DFT results

As1 B1 (F-43m, #216), Fe_B at the As core of the 90° Shockley partial dislocation, Burgers vector 1/6⟨112⟩, line along ⟨110⟩, glide plane (111), core structure: glide set, with the double-period reconstruction, one defect per 13.5 Å of line by r2SCAN (remark: an electronic state is unsure) => Fe nearest-neighbour distance at the dislocation core (q = -2) 2.25 Å, q_Löwdin(Fe) at the dislocation core, defect charge q = -2 0.76 e, Hirshfeld-projected atomic moment of iron at the dislocation core for defect charge -2 2.59 μB, distance r from the core center, most stable site, charge state -2 0.4 Å, percentage excess in Voronoi volume, in the pristine core, at its preferred site in charge state -2 1.9 %
ZnSe (F-43m), Fe on Zn's site at the perfect screw dislocation, Burgers vector 1/2⟨110⟩, line along ⟨110⟩, lowest core structure found, one defect per 16.0 Å of line by r2SCAN => d_NN(Fe), bulk, q = 0 2.46 Å, Löwdin atomic charge on Fe in the bulk (q = 0) 1.00 e, Hirshfeld magnetic moment of Fe in the bulk in charge state 0 3.48 μB, relaxation volume in the bulk, charge state 0 0.8 Å3